Calculated properties

1. PbBr₂ in No. 156, neutral Br on the Pb site (Br(Pb)) (site 2 of 3), in the bromine-rich limit, using a cell of 36 atoms: rVV10 defect formation enthalpy ΔH_f -0.24 eV
2. Ga₄AlP₂As₃ in No. 160: r²SCAN (remark: doubtful: it includes the strain energy of another functional's geometry) E_form -0.51 eV per atom
3. (010) HfZr₂N₃ surface in No. 12, film thickness 4.8 Å: PBEsol work function Φ 3.47 eV
4. HfTiSi2 in P21/m, (010) surface, 5.6 Å film: MACE-MPA-0 (machine-learned potential) surface formation energy 1.83 J/m^2
5. hcp Mg in P63/mmc, (0001) surface, 12.8 Å film: EAM (force field) surface formation energy 0.36 J/m^2; vs lab value: Mg (P63/mmc): mean surface energy = 0.79 J/m²
6. CuZr₂Sb₃ in No. 115, neutral vacant Sb site (Va(Sb)) (8-fold site), 24-atom host supercell: PBEsol D(E) averaged from about 0.4 eV below to about 0.4 eV above E_F 0.645 states/eV per atom
7. (010) MgZn₂O₃ surface in No. 44, film thickness 19.4 Å: PBE E_vac − E_CBM 4.74 eV
8. CoFe in No. 11, neutral Fe on the Co site (Fe(Co)), in the iron-rich limit, using a cell of 32 atoms: MACE-MPA-0 (machine-learned potential) defect formation enthalpy ΔH_f -0.06 eV
9. (112̄0) theta-TaN surface, film thickness 7.3 Å: r²SCAN mean NN distance 2.144 Å, vertical distance between the film's topmost and bottommost nuclei 5.703 Å, minimum atomic pair distance r_min 2.055 Å
10. IrAsI in P3m1, sheet, 2 layers: optB88-vdW D(E) averaged from about 0.2 eV below to about 0.2 eV above E_F 0.722 states/eV per atom
11. ZrSiC₂ in No. 160: rSCAN calculated E_g^dir 1.294 eV
12. HfC, (001) thin film, thickness ≈ 12 Å, Nb substituted for the outermost Hf: PBEsol mean NN distance 2.175 Å, vertical distance between the top and bottom atoms 9.067 Å, nearest-neighbour distance from a substitution site to the rest of the slab 2.034 Å
13. MoSiC₂ in No. 186: MACE-MPA-0 (machine-learned potential) G_H 88.81 GPa, Young's modulus E in the Hill approximation 226.3 GPa, elastic tensor component C11 296.8 GPa, elastic tensor component C12 78.33 GPa, elastic tensor component C13 113.6 GPa, elastic tensor component C33 303.2 GPa
14. ordered GaP₀.₅Sb₀.₅ in No. 160, Cd atom occupying a Ga lattice site (Cd(Ga)) (next to 1 P and 3 Sb), 25% Cd substitution: r²SCAN a-axis lattice constant 4.028 Å, lattice constant c 21.40 Å, mean dopant–neighbour distance over the 4 closest atoms 2.732 Å, lattice volume change on a per-atom basis 2.652 %
15. (101̄0) TiC surface in No. 194, film thickness 9.3 Å: vdW-DF-cx (remark: doubtful: it includes the strain energy of another functional's geometry) surface formation energy 2.25 J/m^2; vs lab value: TiC (Fm-3m): mean surface energy = 1.19 J/m² (polycrystal)
16. (010) V₃Ga surface in No. 65, film thickness 8.3 Å: PW91 D(E) averaged from about 0.2 eV below to about 0.2 eV above E_F 1.004 states/eV per atom
17. Li₄Zn₄AsP₃ in No. 215: MACE-MPA-0 (machine-learned potential) E_form -0.54 eV per atom
18. (010) TiVO₄ surface in No. 65, film thickness 9.8 Å: PBEsol work function Φ 5.27 eV
19. La₂BiAlO₆ in No. 148: AM05 conduction-band effective mass 0.85 m0
20. In₃Al₆CN₈ in No. 1, distant pair: HSE06 (remark: doubtful) calculated largest spacing between adjacent energy levels near the Fermi level 0.972 eV
21. FeNiB2 in Pmn21, (100) surface, 4.6 Å film: PET-OMat-S (machine-learned potential) surface formation energy 2.79 J/m^2
22. FeAs2 in Pnnm, (010) surface, 11.7 Å film: rSCAN (remark: doubtful: it includes the strain energy of another functional's geometry) surface formation energy 1.40 J/m^2
23. (100) LaRhGe₃ surface in No. 107, film thickness 8.8 Å: LDA+SOC (remark: doubtful: it includes the strain energy of another functional's geometry) surface formation energy 1.25 J/m^2
24. As₂Se₃ in No. 166, 2D sheet, 3 monolayers: PBEsol E_vac − E_CBM 4.77 eV